Simulation summary

Task: estimate the GGA-PBEsol result for randomly placed Mn atoms on Ru sites in Ru in P63/mmc (12.0 per 100 lattice sites, begun with parallel moments).
Answer: closest Mn···Mn contact 2.49 Å, shortest Mn–Ru distance 2.51 Å and closest Ru···Ru contact 2.54 Å

Q: What does HSE give for C on O's site next to Mg on Zr's site in monoclinic ZrO2 in P21/c (charge 0, spin 1, on the O site with 3 Zr at a mean 2.09 Å, about C1 symmetry, nucleus: Mg with 6 O at 2.00 to 2.34 Å and 1 C at 2.40 Å, part of the defect, 2.4 Å from the atom with the most spin) (remark: the isotropic part lacks core polarization)?
A: The ²⁵Mg principal hyperfine coupling constant of smallest magnitude is 0.53 MHz, the magnesium-25 hyperfine interaction along the principal axis of second-strongest coupling is 1.22 MHz and the largest-magnitude ²⁵Mg A-tensor eigenvalue is 1.51 MHz.

Task: estimate the HSE result for Au_Sn in rutile SnO₂ (in its lowest form at each charge) (remark: not checked against measurements).
Answer: Ω_rel at q = 0 -0.5 Å3

Task: estimate the LAK ΔSCF on r²SCAN geometries result for an O atom (of a hydroxyl; neighbours In at 2.21 Å (which has 6 O), In at 2.22 Å (6 O), Ga at 2.23 Å (5 O); H at 0.965 Å; 0.96 Å from the defect) at interstitial H (charge +1; as a hydroxyl; nearest metals Ga at 2.6 Å, In at 2.7 Å, In at 2.7 Å, Ga at 3.0 Å and Zn at 3.4 Å) in am-InGaZnO₄ (remark: a learned potential made the glass; includes a lasting rearrangement of the glass; without the cell's charged background, about 0.2 eV higher per unit of positive charge).
Answer: O 1s core-level shift (CLS) from the mean O binding energy in the pristine film 1.22 eV

Q: What does a mean-field microkinetic model on r²SCAN+rVV10//rev-vdW-DF2 (worse than guessing on published processes) give for thermal ALD of iridium from (ethylcyclopentadienyl)(1,5-cyclooctadiene)iridium and N₂H₄ on Ir(100) (doses: 10 Pa for 2 s then 100 Pa for 10 s, with 5 s purges, cod: 1,5-cyclooctadiene) (remark: this model missed its lab check; the model has no sink for the precursor's carbon, so any that stays limits growth; self-limited growth)?
A: The net growth per cycle of iridium at a deposition temperature of 400 °C is 0.81 atoms/nm².

Q: What does TASK give for an O vacancy with added H near the interface of amorphous Al2O3 on SnO(001) (1.1 Å into the amorphous Al2O3 from interface 1) (remark: one site in one model; a metastable level in HSE06; the same calculation in HSE06 missed its lab check)?
A: The thermodynamic charge transition level ε(0/-1) referenced to the SnO valence band maximum is 0.26 eV.

Q: What does HSE06 on r²SCAN+rVV10 geometries give for rock salt ZnO with Li on 25% of the cation sites and Al on 25% of the cation sites (stress-free, one quasi-random Zn24Li12Al12O48 cell) (remark: this method missed its lab check)?
A: The calculated band gap (counting any defect levels) is 4.17 eV.

Q: What does HSE give for C_Te in rhombohedral Bi₂Te₃ (on the 6c site with 3 Bi + 2 Te neighbours at a mean 3.36 Å) (remark: spin-orbit coupling matters here, and is left out; may be too deep; this method missed its lab check)?
A: The trap level Et − Ev (+/−) is 0.19 eV and the trap depth Ec − Et (+/−) is 0.67 eV.

Task: estimate the r²SCAN+rVV10//rev-vdW-DF2 result for adsorbed RhCl(CO) on RhAl(110) (mixed Al/Rh termination, Cl precoverage 4.0 nm⁻²) (1.01 nm² cell) (remark: the same calculation in rev-vdW-DF2 missed its lab check on clean surfaces; the layer rearranges into a higher form than its reference, and a lower one may exist).
Answer: reaction energy of formation from solid rhodium and the gases CH₄, H₂O, HCl and H₂ 0.60 eV and weakening of adsorption relative to the clean surface (positive if weaker) 0.38 eV

Task: estimate the r²SCAN result for a free-standing 2.94 nm thick (110) film of MoSi₂ in #139 (13 atomic layers, with 5.6 O atoms/nm² adsorbed in an ordered layer on the top face) (remark: this method missed its lab check on elements' work functions).
Answer: (Φ_top + Φ_bottom)/2 4.34 eV

Q: What does HSE06 on r²SCAN geometries give for a Zn atom (bonded to 4 O at 1.96 to 2.03 Å) in In-Zn-O in the amorphous phase (In:Zn at. ratio 1:5) (defect-free, quenched sample 3) (remark: such values missed their lab check; a learned potential made the glass)?
A: The ⁶⁷Zn quadrupole coupling constant (C_Q) is 10.8 MHz.

Q: What does ωB97M-V/C-PCM//B3LYP-D4 give for the oxidation of the Si-H bond of SiF₃-H by H₂O₂ in aqueous HF (3 further explicit waters, etchant at 1 mol/L, its parts already together, multistep oxidation) (remark: this method missed its lab check)?
A: The ΔGRC relative to isolated reactants (T = 25 °C) is 25.6 kJ/mol, the ΔG‡(TS1) vs. separated reactants (Si–O formation + H transfer, 25 °C) is 40.2 kJ/mol, the ΔGIM relative to the sum of the isolated reactants (adduct intermediate, T = 25 °C) is 33.3 kJ/mol, the ΔG‡ of TS2 measured from the separated reactants at 25 °C (H–O formation with Si–H and O–O scission) is 85.3 kJ/mol and the G(product complex) − G(separated reactants) at 25 °C is -470.8 kJ/mol.

Q: What does r²SCAN on HSE06 geometries give for B on C's site next to P on C's site in 4H-SiC in P63mc (4H polytype, charge +1, spin 1/2, on the quasi-cubic site of C and the quasi-cubic site of C, about C1 symmetry, nucleus: C with 4 Si at 1.85 to 1.90 Å, 3.1 Å from the atom with the most spin) (remark: in a test radical the isotropic part was over 25% off the all-electron value)?
A: The ¹³C isotropic hyperfine parameter a_iso is 8.29 MHz and the dipolar part of the ¹³C hyperfine interaction, (A∥ − A_iso)/2 is 4.32 MHz.

Task: estimate the PBEsol on r²SCAN geometries result for Fe diffusion via vacancies in TaSi₂ in #180 (on Ta's site, paired with a vacancy of Ta).
Answer: m_Fe, lowest-energy state 0 μ_B

Task: estimate the ωB97X-D3(BJ) result for gaseous SbCl3(SMe2)⁺ (doublet, in loosely held pieces, cation of: trichloro(dimethyl sulfide)antimony).
Answer: shortest Sb–Cl distance 2.305 Å and Sb-S internuclear distance 4.180 Å

Q: What does r²SCAN+rVV10 give for the reaction PH3(g) + Cl* → PH2* + HCl(g) (exchange with a surface group; the molecule's H atom bonds to the surface group's Cl atom, and the rest of the molecule stays on the surface) at a surface In atom on otherwise clean InAs(110) surface (a neighbouring As bears H, 1.57 nm² cell) (remark: not checked against measurements; no saddle was found; the barrier may be largely the molecule's release from another site)?
A: The forward reaction barrier from the adsorbed state is 1.93 eV.